Computed values

We ran r²SCAN0 on cubic Ca4H7F [P-43m] (remark: doubtful: it includes the strain energy of another functional's geometry) and found that its ΔH_mix relative to CaF2 (Fm-3m) and CaH2 (Fm-3m) is 0.609 meV per atom.